Calculated properties

Task: estimate the PBEsol result for monoclinic Sn2Cd2AsSb3 (space group C2) (uniaxial strain ∥ [100]: +1.5%).
Answer: volume 32.7 Å³/atom

Task: estimate the HSE06 result for hexagonal Li2Ca2SbBi (space group P-6m2).
Answer: computed band gap 0.87 eV

Q: What does LDA give for tetragonal Zn2YGe (space group P4/mmm) (under biaxial strain of +2.4% in the (001) plane)?
A: The volume is 17.9 Å³/atom.

Task: estimate the r²SCAN result for tetragonal V4Mo (space group I4/m).
Answer: density of states within about 0.2 eV of the Fermi level 1.321 states/eV per atom

Task: estimate the HSE06 result for tetragonal AlB4N5 (space group I-4m2).
Answer: computed smallest direct gap 5.096 eV

Q: What does HSE06 give for rhombohedral Mg2BaAs2O8 (space group R-3) (pressure: 4.5 GPa)?
A: The computed smallest direct gap is 5.753 eV.

Q: What does LDA give for ScGe2SbSe2S3 (space group Cm) (remark: doubtful)?
A: The hole mass (harmonic mean over directions) is 0.214 m_e.

Q: What does optB86b-vdW give for tetragonal Ti2W2GeSi7 (space group P4mm)?
A: The density of states within about 0.4 eV of the Fermi level is 0.359 states/eV per atom.